DFT results

1. Kr in P6₃/mmc: vdW-DF3-opt1 average volume per atom 42.3 Å3/atom
2. RbMg₄Sb₃ in P4/mmm, [001] axis strained uniaxially by -1%: AM05 average volume per atom 30.9 Å3/atom